crystal, space group, system, theory, remark, net spin moment of the cell [μB], largest spin moment on one atom [μB]
InGa5AsSb5, P3m1, "neutral Sb vacancy (site 5 of 5), 36-atom cell", DFT-PBEsol, "doubtful: the moment doesn't fit the electron count, so bands are partly filled on this k-mesh", 0.554, 0.054
InAsO4, Cmcm, "Pb_{In} center, 1/8 substitution", DFT-r2SCAN, -, 0.999, 0.203